formula; symmetry; theory; result
tetragonal Al5IrLa; P4/mmm, no. 123; LDA; density of electronic states g(E) within roughly 0.2 eV on either side of the Fermi level 0.263 states/eV per atom
tetragonal NiCaSiGe2; I4mm, no. 107; PBEsol; average volume per atom 17.1 Å³ per atom